DD-RSH-CAM gives the Ag_Si defect in zircon-type hafnium(IV) silicate a distance from the Ag atom to its nearest neighbour, O (charge +1) of 1.90 Å, a displacement of the Ag atom from the lattice site (charge +1) of 1.13 Å, a distance from the Ag atom to its nearest neighbour, O (charge -1) of 1.84 Å, a displacement of the Ag atom from the lattice site (charge -1) of 0.58 Å, a distance from the Ag atom to its nearest neighbour, O (charge -2) of 1.91 Å and a displacement of the Ag atom from the lattice site (charge -2) of 0.62 Å.

r2SCAN gives interstitial Ag in Dy2O3 (space group Ia-3) (remark: the guest may have taken a host atom's site; this charge state isn't settled) a distance from the Ag atom to its nearest neighbour, O (charge -2) of 2.45 Å.

r2SCAN gives the Ag_Zr defect in orthorhombic perovskite lead zirconium oxide (space group Pbam, No. 55) a distance from the Ag atom to its nearest neighbour, O (charge +1) of 2.04 Å, a displacement of the Ag atom from the lattice site (charge +1) of 0.09 Å, a distance from the Ag atom to its nearest neighbour, O (charge 0) of 2.04 Å, a displacement of the Ag atom from the lattice site (charge 0) of 0.06 Å, a distance from the Ag atom to its nearest neighbour, O (charge -2) of 2.15 Å and a displacement of the Ag atom from the lattice site (charge -2) of 0.08 Å.